Computed values

r2SCAN run on Ag6CrSiO8 [I41/amd, #141] finished: averaged Ag self-IFC = 85 N/m, averaged Cr self-IFC = 910 N/m, averaged Si self-IFC = 622 N/m, averaged O self-IFC = 244 N/m
r2SCAN run on Rh2As [Fm-3m] finished: averaged Rh self-IFC = 193 N/m, averaged As self-IFC = 212 N/m
r2SCAN run on La2OSe2 [P21/c, #14] finished: averaged La self-IFC = 134 N/m, averaged O self-IFC = 100 N/m, averaged Se self-IFC = 85 N/m
r²SCAN+rVV10 run on Ba4TeS3 [Cmmm, #65] finished: averaged Ba self-IFC = 69 N/m, averaged Te self-IFC = 78 N/m, averaged S self-IFC = 53 N/m
r2SCAN run on KH3Cl4 [R-3c, #167] finished: averaged K self-IFC = 21 N/m, averaged H self-IFC = 103 N/m, averaged Cl self-IFC = 111 N/m
r2SCAN run on Y3RuO7 [C2221] finished: averaged Y self-IFC = 212 N/m, averaged Ru self-IFC = 541 N/m, averaged O self-IFC = 189 N/m
r²SCAN+rVV10 run on Th3P4-type Th3As4 finished: averaged Th self-IFC = 144 N/m, averaged As self-IFC = 113 N/m
r2SCAN run on Er3Au3Sb4 [I-43d, #220] finished: averaged Er self-IFC = 79 N/m, averaged Au self-IFC = 116 N/m, averaged Sb self-IFC = 118 N/m
r2SCAN run on Ba3Ga2Ge4O14 [P321] finished: averaged Ba self-IFC = 111 N/m, averaged Ga self-IFC = 384 N/m, averaged Ge self-IFC = 506 N/m, averaged O self-IFC = 245 N/m
r2SCAN run on BaNd2CoS5 [I4/mcm, #140] finished: averaged Ba self-IFC = 47 N/m, averaged Nd self-IFC = 117 N/m, averaged Co self-IFC = 151 N/m, averaged S self-IFC = 103 N/m
r²SCAN+rVV10 run on BaZnS2 [Pnma, #62] finished: averaged Ba self-IFC = 75 N/m, averaged Zn self-IFC = 99 N/m, averaged S self-IFC = 101 N/m
r2SCAN run on PbYCuS3 [Pnma] finished: averaged Pb self-IFC = 37 N/m, averaged Y self-IFC = 129 N/m, averaged Cu self-IFC = 62 N/m, averaged S self-IFC = 99 N/m
r2SCAN run on Egyptian blue (calcium copper silicate) finished: averaged Ca self-IFC = 115 N/m, averaged Cu self-IFC = 249 N/m, averaged Si self-IFC = 768 N/m, averaged O self-IFC = 369 N/m
r2SCAN run on BaAl4S7 [Pmn21] finished: averaged Ba self-IFC = 25 N/m, averaged Al self-IFC = 215 N/m, averaged S self-IFC = 153 N/m
r2SCAN run on CuZnCr4S8 [F-43m] finished: averaged Cu self-IFC = 85 N/m, averaged Zn self-IFC = 110 N/m, averaged Cr self-IFC = 171 N/m, averaged S self-IFC = 150 N/m
r²SCAN+rVV10 run on Cs2WS4 (cesium tetrathiotungstate) [Pnma, #62] finished: averaged Cs self-IFC = 29 N/m, averaged W self-IFC = 569 N/m, averaged S self-IFC = 149 N/m
r²SCAN+U run on Sr4MnTiO8 [Cmmm, #65] finished: averaged Sr self-IFC = 126 N/m, averaged Mn self-IFC = 441 N/m, averaged Ti self-IFC = 335 N/m, averaged O self-IFC = 170 N/m
r2SCAN run on cherepanovite (rhodium monoarsenide) finished: averaged Rh self-IFC = 134 N/m, averaged As self-IFC = 161 N/m
r2SCAN run on LaNiSn2 [Cmcm, #63] finished: averaged La self-IFC = 80 N/m, averaged Ni self-IFC = 111 N/m, averaged Sn self-IFC = 124 N/m
r²SCAN+rVV10 run on PtGeSe4 [C2/m, #12] finished: averaged Pt self-IFC = 315 N/m, averaged Ge self-IFC = 143 N/m, averaged Se self-IFC = 137 N/m
r²SCAN+rVV10 run on CuMgInTe3 [Cm] finished: averaged Cu self-IFC = 61 N/m, averaged Mg self-IFC = 82 N/m, averaged In self-IFC = 115 N/m, averaged Te self-IFC = 111 N/m
r2SCAN run on CaBe2Ge2-type CeNi2As2 finished: averaged Ce self-IFC = 104 N/m, averaged Ni self-IFC = 100 N/m, averaged As self-IFC = 150 N/m
r²SCAN+U run on MnPdTeO6 [P-31c, #163] finished: averaged Mn self-IFC = 103 N/m, averaged Pd self-IFC = 643 N/m, averaged Te self-IFC = 670 N/m, averaged O self-IFC = 233 N/m
r²SCAN+U run on ScAlCr2O6 [R3, #146] finished: averaged Sc self-IFC = 278 N/m, averaged Al self-IFC = 277 N/m, averaged Cr self-IFC = 368 N/m, averaged O self-IFC = 243 N/m
r2SCAN run on B19 VPt [Pmma, #51] finished: averaged V self-IFC = 154 N/m, averaged Pt self-IFC = 214 N/m
r²SCAN+U run on BiMnSbO6 [P-31c] finished: averaged Bi self-IFC = 130 N/m, averaged Mn self-IFC = 465 N/m, averaged Sb self-IFC = 574 N/m, averaged O self-IFC = 214 N/m
r²SCAN+rVV10 run on NiPS4 [P-1, #2] finished: averaged Ni self-IFC = 230 N/m, averaged P self-IFC = 366 N/m, averaged S self-IFC = 166 N/m
r2SCAN run on NaSr2PuO6 [P21/c, #14] finished: averaged Na self-IFC = 65 N/m, averaged Sr self-IFC = 107 N/m, averaged Pu self-IFC = 855 N/m, averaged O self-IFC = 157 N/m
r2SCAN run on Lu2TiO5 [Pnma, #62] finished: averaged Lu self-IFC = 218 N/m, averaged Ti self-IFC = 504 N/m, averaged O self-IFC = 210 N/m
r²SCAN+rVV10 run on Ba5Sb3 [P63/mcm, #193] finished: averaged Ba self-IFC = 47 N/m, averaged Sb self-IFC = 57 N/m
r2SCAN run on AgAlGe2O6 [C2/c, #15] finished: averaged Ag self-IFC = 74 N/m, averaged Al self-IFC = 443 N/m, averaged Ge self-IFC = 594 N/m, averaged O self-IFC = 297 N/m
r2SCAN run on Ba2Sn [Pnma, #62] finished: averaged Ba self-IFC = 41 N/m, averaged Sn self-IFC = 50 N/m